DFT results

[r²SCAN] Cu1 Pd4 Ta1 in C2/m: maximum ρλ over the transport axes = 16.9 ×10⁻¹⁶ Ω m²
[r²SCAN] Si1 Zr5 in Cmmm: maximum ρλ over the transport axes = 24.1 ×10⁻¹⁶ Ω m²
[r²SCAN] Mg2 Rh1 Te1 in Cmcm: maximum ρλ over the transport axes = 37.2 ×10⁻¹⁶ Ω m²
[r²SCAN] MgMo6S8 in R-3: maximum ρλ over the transport axes = 35.5 ×10⁻¹⁶ Ω m²
[r²SCAN] Ir2 La3 Sn7 in Cmmm: maximum ρλ over the transport axes = 47.3 ×10⁻¹⁶ Ω m²
[r²SCAN] Ru6 Ti1 V5 in Immm: maximum ρλ over the transport axes = 12.0 ×10⁻¹⁶ Ω m², current spin polarisation P = 1 %
[r²SCAN] Pd5AlSi in P4/mmm: maximum ρλ over the transport axes = 16.1 ×10⁻¹⁶ Ω m²
[r²SCAN] Au4 Ca3 Sn4 in Immm: maximum ρλ over the transport axes = 25.2 ×10⁻¹⁶ Ω m²
[r²SCAN] B2 O6 Sc1 Sr1 in R-3: maximum ρλ over the transport axes = 154 ×10⁻¹⁶ Ω m², current spin polarisation P = -100 %
[r²SCAN] Au6 Y2 Zn1 in P-3m1: maximum ρλ over the transport axes = 15.9 ×10⁻¹⁶ Ω m²
[r²SCAN] Fe2 Ir1 Pt1 in P4/mmm: maximum ρλ over the transport axes = 18.1 ×10⁻¹⁶ Ω m²
[r²SCAN] Au3Ge2 in Cmcm: maximum ρλ over the transport axes = 20.5 ×10⁻¹⁶ Ω m²
[r²SCAN] hexagonal ε-NbN: maximum ρλ over the transport axes = 8.13 ×10⁻¹⁶ Ω m²
[r²SCAN] Au1 Co1 La6 Ru2 in R3: maximum ρλ over the transport axes = 39.3 ×10⁻¹⁶ Ω m²
[r²SCAN] Ga1 Ge1 Zr4 in P4/mcc: maximum ρλ over the transport axes = 17.1 ×10⁻¹⁶ Ω m²
[r²SCAN] Mo4 Nb5 in I4/mmm: maximum ρλ over the transport axes = 9.49 ×10⁻¹⁶ Ω m²
[r2SCAN+U] Eu1 Ge2 O7 V1 in C2: maximum ρλ over the transport axes = 544 ×10⁻¹⁶ Ω m², current spin polarisation P = 100 %
[r²SCAN] Ag1 La6 Ru3 in P2_1/m: maximum ρλ over the transport axes = 44.1 ×10⁻¹⁶ Ω m²
[r²SCAN] Be8 Nb1 W3 in P3m1: maximum ρλ over the transport axes = 29.4 ×10⁻¹⁶ Ω m²
[r²SCAN] Ag1 Au1 Zr1 in P2_1/m: maximum ρλ over the transport axes = 103 ×10⁻¹⁶ Ω m²
[r²SCAN] B11 Ta8 in Imm2: maximum ρλ over the transport axes = 18.6 ×10⁻¹⁶ Ω m²
[r²SCAN] SrZn2Al5 in Immm: maximum ρλ over the transport axes = 37.8 ×10⁻¹⁶ Ω m²
[r²SCAN] NbFe2Pt in P4/mmm: maximum ρλ over the transport axes = 13.5 ×10⁻¹⁶ Ω m², current spin polarisation P = -63 %
[r²SCAN] Al1 In6 Mg12 in R-3: maximum ρλ over the transport axes = 20.9 ×10⁻¹⁶ Ω m²
[r²SCAN] Al2 Hf1 Pd3 in P-3m1: maximum ρλ over the transport axes = 19.3 ×10⁻¹⁶ Ω m²
[r²SCAN] HfNb2Si in Cmcm: maximum ρλ over the transport axes = 23.5 ×10⁻¹⁶ Ω m²
[r²SCAN] Cu1 Ga3 Pd4 Sr2 in P-4m2: maximum ρλ over the transport axes = 25.8 ×10⁻¹⁶ Ω m²
[r²SCAN] Co7 Mn2 Y3 in R-3m: maximum ρλ over the transport axes = 25.6 ×10⁻¹⁶ Ω m², current spin polarisation P = 41 %
[r²SCAN] Bi3 Ge1 Zr5 in P6_3/mcm: maximum ρλ over the transport axes = 34.9 ×10⁻¹⁶ Ω m²
[r²SCAN] B1 Co2 Ga2 Y1 in P4/mmm: maximum ρλ over the transport axes = 24.7 ×10⁻¹⁶ Ω m², current spin polarisation P = 70 %
[r²SCAN] Co3RuSb8 in P2/m: maximum ρλ over the transport axes = 180 ×10⁻¹⁶ Ω m²
[r²SCAN] B2 Dy1 Os1 in Pnma: maximum ρλ over the transport axes = 37.3 ×10⁻¹⁶ Ω m²